Simulation summary

tetragonal Sn4GaCu3Sr2 (P-4m2)
functional: r2SCAN meta-GGA
reflectance dip wavelength: 480 nm
reflectance at the dip minimum: 49 %

AlGe (Imm2)
functional: r2SCAN meta-GGA
reflectance dip wavelength: 550 nm
reflectance at the dip minimum: 42 %

tetragonal RuMn3Ti4 (P4/mmm)
functional: r2SCAN meta-GGA
reflectance dip wavelength: 530 nm
reflectance at the dip minimum: 49 %

BaAuInAl2 (I4mm)
functional: r2SCAN meta-GGA
reflectance dip wavelength: 720 nm
reflectance at the dip minimum: 55 %

Mn2VGa (Fm-3m)
functional: r2SCAN meta-GGA
reflectance dip wavelength: 520 nm
reflectance at the dip minimum: 46 %

orthorhombic SnLi2 (Cmcm)
functional: r2SCAN meta-GGA
reflectance dip wavelength: 430 nm
reflectance at the dip minimum: 55 %

orthorhombic Ni2TiScH6 (Amm2)
functional: r2SCAN meta-GGA
reflectance dip wavelength: 620 nm
reflectance at the dip minimum: 40 %

orthorhombic Au4Sr2Ba (Immm)
functional: r2SCAN meta-GGA
reflectance dip wavelength: 580 nm
reflectance at the dip minimum: 41 %

Mg2Ir2Zn3 (C2/m)
functional: r2SCAN meta-GGA
reflectance dip wavelength: 670 nm
reflectance at the dip minimum: 50 %

tetragonal ZnPd3Hf8 (P4/mmm)
functional: r2SCAN meta-GGA
reflectance dip wavelength: 520 nm
reflectance at the dip minimum: 51 %

hexagonal NbCuSe2 (P63mc)
functional: r2SCAN meta-GGA
reflectance dip wavelength: 480 nm
reflectance at the dip minimum: 37 %

tetragonal BaB2C2 (P4/mbm)
functional: r2SCAN meta-GGA
reflectance dip wavelength: 420 nm
reflectance at the dip minimum: 20 %

quadruple perovskite Ru4Cu3NaO12
functional: r²SCAN+U
reflectance dip wavelength: 550 nm
reflectance at the dip minimum: 26 %

rhombohedral Ir3Zr2Ge (R-3m)
functional: r2SCAN meta-GGA
reflectance dip wavelength: 420 nm
reflectance at the dip minimum: 47 %

hexagonal Bi5Ti3K (P6/mmm)
functional: r²SCAN+rVV10
reflectance dip wavelength: 630 nm
reflectance at the dip minimum: 34 %

orthorhombic ZnAuCuRh (Pmmm)
functional: r2SCAN meta-GGA
reflectance dip wavelength: 440 nm
reflectance at the dip minimum: 49 %

cubic In4YLa (F-43m)
functional: r2SCAN meta-GGA
reflectance dip wavelength: 460 nm
reflectance at the dip minimum: 50 %

orthorhombic Pd2As (Amm2)
functional: r2SCAN meta-GGA
reflectance dip wavelength: 460 nm
reflectance at the dip minimum: 45 %

Y5RuAg2 (Pbam)
functional: r2SCAN meta-GGA
reflectance dip wavelength: 440 nm
reflectance at the dip minimum: 44 %

cubic ZnCuRhTi (F-43m)
functional: r2SCAN meta-GGA
reflectance dip wavelength: 480 nm
reflectance at the dip minimum: 47 %

tetragonal Bi4SnY5 (I4/m)
functional: r²SCAN+rVV10
reflectance dip wavelength: 580 nm
reflectance at the dip minimum: 34 %

rhombohedral Zn12Cu5Y2 (R-3m)
functional: r2SCAN meta-GGA
reflectance dip wavelength: 470 nm
reflectance at the dip minimum: 43 %

MgRh3 (I4/mmm)
functional: r2SCAN meta-GGA
reflectance dip wavelength: 550 nm
reflectance at the dip minimum: 66 %

antiperovskite AlLu3C (Pm-3m)
functional: r2SCAN meta-GGA
reflectance dip wavelength: 660 nm
reflectance at the dip minimum: 41 %

tetragonal ZnTiHf (I4mm)
functional: r2SCAN meta-GGA
reflectance dip wavelength: 700 nm
reflectance at the dip minimum: 51 %

trigonal Ni2ZrP2 (P-3m1)
functional: r2SCAN meta-GGA
reflectance dip wavelength: 480 nm
reflectance at the dip minimum: 42 %

orthorhombic AlIr2Hf2 (Immm)
functional: r2SCAN meta-GGA
reflectance dip wavelength: 520 nm
reflectance at the dip minimum: 35 %

Hf4SiC2P (P-6m2)
functional: r2SCAN meta-GGA
reflectance dip wavelength: 400 nm
reflectance at the dip minimum: 41 %

tetragonal Rh4RuY5 (P4/mmm)
functional: r2SCAN meta-GGA
reflectance dip wavelength: 450 nm
reflectance at the dip minimum: 34 %

Sn4Te3Se (Cmmm)
functional: r²SCAN+rVV10
reflectance dip wavelength: 500 nm
reflectance at the dip minimum: 69 %

tetragonal AlIn5Sr (P4/mmm)
functional: r2SCAN meta-GGA
reflectance dip wavelength: 440 nm
reflectance at the dip minimum: 68 %

Co4Ni (Immm)
functional: r2SCAN meta-GGA
reflectance dip wavelength: 460 nm
reflectance at the dip minimum: 57 %